First-principles data

With DD-RSH-CAM, we obtain for a K interstitial (K_i) in alpha-trisilicon tetranitride a d_NN(K–N) at q = +1 of 2.45 angstrom.

With HSE06, we obtain for a K dopant on an Al site (K_Al) in aluminium nitride (remark: this charge state isn't settled) a d_NN(K–N) at q = +2 of 2.33 angstrom, a K displacement from the ideal lattice site, charge state +2 of 0.01 angstrom, a d_NN(K–N) at q = +1 of 2.32 angstrom, a K displacement from the ideal lattice site, charge state +1 of 0.09 angstrom, a d_NN(K–N) at q = -1 of 2.29 angstrom and a K displacement from the ideal lattice site, charge state -1 of 0.20 angstrom.

With r2SCAN, we obtain for K on Ga's site in wurtzite GaN in P63mc a d_NN(K–N) at q = -2 of 2.37 angstrom and a K displacement from the ideal lattice site, charge state -2 of 0.26 angstrom.

With HSE06, we obtain for a K dopant on a B site (K_B) in h-boron nitride in P63/mmc, #194 (remark: this charge state isn't settled) a d_NN(K–N) at q = -2 of 2.40 angstrom and a K displacement from the ideal lattice site, charge state -2 of 1.12 angstrom.